Simulation summary

According to DD-PBE0 on HSE06 geometries, the complex formed by a Cr interstitial defect and a substitutional B dopant (Cr_i–B_Si) in diamond cubic Si (Fd-3m, No. 227) (charge +1, spin 2, about Cs symmetry, nucleus: Si with 4 Si at 2.35 to 2.46 Å and 1 Cr at 2.47 Å, 2.47 Å from the atom with the most spin, mean of 2 alike) (remark: the isotropic part lacks core polarization) has an isotropic ²⁹Si hyperfine coupling a of 8.03 MHz and an axial ²⁹Si hyperfine coupling b (A∥ = a + 2b) of -1.77 MHz.